Simulation summary

## intermetallic W3Cr3Ga2 in Pmm2
PBEsol results
remark: doubtful: it includes the strain energy of another functional's geometry
heat of formation: 0.1 eV/atom

## LaSi2 in P6/mmm
PBEsol results
heat of formation: -0.7 eV/atom
experimental value: LaSi2 (I41/amd): formation enthalpy = -183 kJ/mol (298 K)